DFT results

| crystal | space group | case | functional | near-Fermi-level density of states (DOS, window half-width ≈ 0.4 eV) [states/eV per atom] |
|---|---|---|---|---|
| TiMo5Al2 | P-4m2 | Ge substituting for Al, 1 in 8 | HSEsol | 0.397 |